HISS predicts that a (10-10) film of Nb2IrAl3 (about 9 Å thick (on the ordered crystal's own axes)) has a density of states within about 0.2 eV of the Fermi level of 0.343 states/eV per atom. r2SCAN+D3(BJ) gives the (100) surface of Sr2CaAu (Pnma) (d_slab = 11.9 Å) a surface energy of 0.7 J/m². DFT (PBEsol) gives a neutral B vacancy in In4GaB2As7 (Imm2) (28-atom simulation cell, with respect to the elemental phases) a formation energy of 0.0 eV. r2SCAN meta-GGA predicts that a neutral F vacancy (site 1 of 3) in CuSiF6 (P-1) (32-atom host supercell) (remark: doubtful: the moment doesn't fit the electron count, so bands are partly filled on this k-mesh) has a net spin moment of the cell of 1.764 μB and a largest spin moment on one atom of 0.721 μB. DFT (PBEsol) predicts that a N atom occupying an O lattice site (site 2 of 3) in BaV2O6 (C2/m) (substitution level 1/36) has a substitution energy of 4.7 eV. HSE06 hybrid DFT predicts that the (11-20) surface of Pt2NiAg (R-3m) (4.1 Å film) (remark: doubtful: it includes the strain energy of another functional's geometry) has a surface energy of 1.7 J/m². r2SCAN meta-GGA predicts that an Ag atom occupying a Pd lattice site in Zr3PtPd2Zn3 (P31m) (substitution level 1/6) has a density of states within about 0.4 eV of the Fermi level of 0.667 states/eV per atom. PBEsol+DMFT predicts that a Mg atom occupying a Mn lattice site in MnSnF6 (P-1) (substitution level 1/4) has a largest lasting moment of a d shell in the paramagnet of 4.916 μB and a largest instantaneous moment of a d shell of 4.924 μB. HSE06 hybrid DFT predicts that a Co atom occupying a Pt lattice site (next to 5 Al and 7 Pt) in Pt5Al3 (Pbam) (substitution level 1/20) has a density of states within about 0.4 eV of the Fermi level of 0.214 states/eV per atom. r2SCAN meta-GGA predicts that the (100) surface of CdSnO2 (P2_1/m) (d_slab = 11.9 Å) has a calculated band gap of 1.3 eV. DFT (PBEsol) gives Cd5S4Se (R-3m) a density of states within about 0.2 eV of the Fermi level of 0.106 states/eV per atom, a shear modulus (Hill average) of 36.17 GPa, a Young's modulus (Hill average) of 94.51 GPa, an elastic constant C11 of 127.1 GPa, an elastic constant C12 of 57.29 GPa and an elastic constant C13 of 59.63 GPa. HSE06 hybrid DFT predicts that the (101) surface of SrCu4Sn2 (I4/mcm) (d_slab = 14.0 Å) has a work function of 3.8 eV. DFT (PBEsol) predicts that a neutral O vacancy in PbPdO2 (Imma) (32-atom simulation cell, with respect to the elemental phases) has a formation energy of 2.8 eV. HSE06 hybrid DFT gives the (100) surface of YPdAuAg (I-4m2) (4.2 Å film) (remark: doubtful: it includes the strain energy of another functional's geometry) a surface energy of 1.0 J/m². DFT-LDA predicts that an Au atom occupying a Ga lattice site in GaN (doped with 25% gold) has a calculated gap between filled and empty levels of 0.000 eV. WC predicts that the (101) surface of Sr4Mg5La (P4/mmm) (12.0 Å film) has a work function of 1.8 eV. r2SCAN meta-GGA gives Y6As4PBi (C2/m) a formation energy of -1.7 eV per atom. HSE06 hybrid DFT predicts that Ag2In3 (P4/mbm) (remark: doubtful: it includes the strain energy of another functional's geometry) has a formation energy of 0.0 eV per atom. r2SCAN+rVV10 predicts that SnGeSeTe (Pm) has a mean spacing of the layers of 11.54 Å. HSE06 hybrid DFT gives a neutral Ta-on-Mn antisite in Ta3Mn (Pm-3n) (32-atom cell, Mn-rich) (remark: doubtful: it includes the strain energy of another functional's geometry) a formation energy of -2.2 eV. HSE06 hybrid DFT gives Y2IrSi2 (P4/mbm) a density of states within about 0.2 eV of the Fermi level of 0.399 states/eV per atom. r2SCAN meta-GGA gives a (001)-oriented film of La3RhSe2 (roughly 9 angstroms thick, using the ordered phase's crystallographic axes) a work function of 2.7 eV. DFT (PBEsol) predicts that LaPd4Ge2 (P4_2/mnm) has a density of states within about 0.4 eV of the Fermi level of 0.539 states/eV per atom, a shear modulus (Hill average) of 51.81 GPa, a Young's modulus (Hill average) of 139.0 GPa, an elastic constant C11 of 183.4 GPa, an elastic constant C12 of 117.4 GPa and an elastic constant C13 of 127.7 GPa. r2SCAN meta-GGA predicts that Cl substituting for O in La3SnO (R-3m) (1 in 7) has a lattice constant a of 7.229 Å, a lattice constant c of 8.841 Å, a mean distance from the doped site to its 6 nearest neighbours of 2.727 Å and a change in volume per atom of 2.937 %.